clean wurtzite ZnO(10-10), surface Zn atom (bonded to 3 O, and to Br of the adsorbate; level with the adsorbate-free surface's top heavy atom; Zn-O 1.94 to 2.08 Å, Zn-adsorbate Br 2.43 Å) beside reacted HBr (split into Br (on Zn) and H (on O)), coverage 0.75 × 10¹⁴ cm⁻²
functional: PBEsol ΔSCF on r2SCAN+rVV10 geometries
remark: its lab check passed, but had no case like this; its calibration, in a metal, may not carry over; other products may be lower
core-level Zn 2p3/2 binding energy (from the vacuum level of the adsorbate-free surface, calibrated to one measured line): 1026.87 eV